Computed values

compound, symmetry, case, functional, remark, result
orthorhombic CdMg₃O₈Sn₂, Imm2, +1.5% shear strain between [010] and [100], PBEsol, doubtful, hole conductivity effective mass (directional harmonic mean) 2.282 m_0
MnReS4, P-1, -2.25% uniaxial strain along [001], PBE+D3(BJ), doubtful, hole conductivity effective mass (directional harmonic mean) 1.435 m_0
ilmenite magnesium metatitanate, -, -1% uniaxial strain along [11-20], PBEsol, doubtful, hole conductivity effective mass (directional harmonic mean) 1.820 m_0
monoclinic ordered Si₂.₅Ge₀.₅N₄, Cc, -, r2SCAN, -, hole conductivity effective mass (directional harmonic mean) 1.422 m_0
rhombohedral Ga₂InO₆Sc, R3, -, PBE, doubtful, hole conductivity effective mass (directional harmonic mean) 2.005 m_0
monoclinic CuGaSSe, Cc, -, AM05+U, -, hole conductivity effective mass (directional harmonic mean) 0.303 m_0
Pb4SnTe5, I4/mmm, -, PBEsol, -, hole conductivity effective mass (directional harmonic mean) 0.103 m_0; G_VRH 27.15 GPa; isotropic Young's modulus in the Voigt–Reuss–Hill (VRH) scheme 67.20 GPa; elastic stiffness c11 77.50 GPa; elastic stiffness c12 46.97 GPa
tetragonal ordered Zr₀.₇₅Ti₀.₂₅O₂, I4̄2m, -, r2SCAN, -, hole conductivity effective mass (directional harmonic mean) 1.711 m_0